Computed values

crystal, symmetry, case, theory, remark, result
triclinic Nb2AgF12, P-1, -, r2SCAN, doubtful: it includes the strain energy of another functional's geometry, formation energy -2.9 eV per atom
RhPt4Al5, P4/m, -, PBEsol+DMFT, -, largest lasting moment of a d shell in the paramagnet 0.073 μB; largest instantaneous moment of a d shell 1.109 μB
CoPtPdNi, I-4m2, "(100) surface, 3.8 Å film", SOGGA, -, density of states within about 0.2 eV of the Fermi level 1.572 states/eV per atom; spin polarisation near the Fermi level -72.26 %; largest spin moment on one atom 2.023 μB
tetragonal Li4Ag3, I4/mmm, -, vdW-DF3-opt1, -, density of states within about 0.4 eV of the Fermi level 0.313 states/eV per atom
hexagonal Ti6Al2P, P-62m, "neutral V_Ti defect (14-fold site), periodic cell with 54 atoms", optB86b-vdW, -, density of states within about 0.4 eV of the Fermi level 1.026 states/eV per atom
triclinic Ca9In4N, P-1, "neutral V_Ca defect (13-fold site), relative to the pure elements, supercell of 28 atoms", PET-OMAD-S (machine-learned potential), -, formation energy 1.5 eV
hexagonal Ta3V7Ge6, P-62m, -, AM05, -, density of states within about 0.4 eV of the Fermi level 0.736 states/eV per atom
RuIrCo, I4mm, "Au substituting for Ru, 1 in 9", LDA, -, density of states within about 0.4 eV of the Fermi level 1.353 states/eV per atom; spin polarisation near the Fermi level -1.88 %; net spin moment of the cell 7.394 μB; largest spin moment on one atom 0.827 μB
cubic Ba2P(001) slab, Fd-3m, d_slab = 6.6 Å, WC, -, work function 0.6 eV
tetragonal Ir4Cu(101) slab, I4/m, d_slab = 6.4 Å, SCAN+rVV10, -, density of states within about 0.2 eV of the Fermi level 1.077 states/eV per atom
orthorhombic La2CoIn, Cmcm, -, PET-OMat-S (machine-learned potential), -, shear modulus (Hill average) 15.90 GPa; Young's modulus (Hill average) 42.26 GPa; Poisson's ratio (Hill average) 0.329; longitudinal speed of sound in a polycrystal 3.026 km/s; transverse speed of sound in a polycrystal 1.528 km/s; elastic Debye temperature 168.9 K
rhombohedral Lu4ZrTi3O14, R-3m, -, PBEsol, -, calculated band gap 2.5 eV
Ga2BP3, Cm, "(010) surface, 10.9 Å film", HSE06, doubtful: it includes the strain energy of another functional's geometry, surface energy 0.9 J/m²
trigonal BaMnPtO6(11-20) slab, P312, d_slab = 7.7 Å, HISS, "doubtful: the run may have ended in a false, metastable or unconverged electronic or spin state", electron affinity 5.9 eV
tetragonal ZnGa3Al12, P4/mmm, "neutral V_Al defect (site 2 of 5), periodic cell with 32 atoms", r2SCAN+SOC, -, density of states within about 0.4 eV of the Fermi level 0.378 states/eV per atom
Ca2Cu3, P-3m1, "(11-20) surface, 8.2 Å film", PBEsol, -, surface energy 0.9 J/m²